Simulation summary

MgPd5Ga2 [I4/mmm, No. 139] | PET-MAD-S 1.6 (machine-learned potential) (remark: without LO-TO splitting) | highest Γ-point phonon frequency: 251 1/cm
NaIn3P2Te2 [P-4m2, No. 115] | SevenNet-l3i5 (machine-learned potential) (remark: without LO-TO splitting) | highest Γ-point phonon frequency: 318 1/cm
Ti2SbBi [R-3m] | HSE (remark: without LO-TO splitting) | highest Γ-point phonon frequency: 246 1/cm
NbS2, nanosheet, uniaxial strain εyy = +2%, y in-plane and ⊥ shortest lattice vector | rVV10 (remark: without LO-TO splitting) | highest Γ-point phonon frequency: 375 1/cm
Ti4ZnCd [Pmmn, No. 59] | r²SCAN (remark: without LO-TO splitting) | highest Γ-point phonon frequency: 281 1/cm
Ir2HgGa [Fm-3m] | r²SCAN (remark: without LO-TO splitting) | highest Γ-point phonon frequency: 171 1/cm
Ba2AuNiSb2 [P-6m2, No. 187] | HSE (remark: without LO-TO splitting) | highest Γ-point phonon frequency: 169 1/cm
UV2 [Fd-3m, No. 227], +4.5% strain along [001], no Poisson relaxation | MACE-MPA-0 (machine-learned potential) (remark: without LO-TO splitting) | highest Γ-point phonon frequency: 206 1/cm
Mn2AlAu [P4/mmm, No. 123] | GGA-PBEsol (remark: without LO-TO splitting) | highest Γ-point phonon frequency: 298 1/cm
AmO2 [Fm-3m] | LDA+U (remark: doubtful; without LO-TO splitting) | highest Γ-point phonon frequency: 460 1/cm
Hf5MoIr4 [P4/mmm, No. 123] | GGA-PBEsol (remark: without LO-TO splitting) | highest Γ-point phonon frequency: 207 1/cm
scheelite-type KTcO4, (001) plane strained biaxially by +1.6%, remaining dimensions unchanged | GGA-PBEsol (remark: without LO-TO splitting) | highest Γ-point phonon frequency: 920 1/cm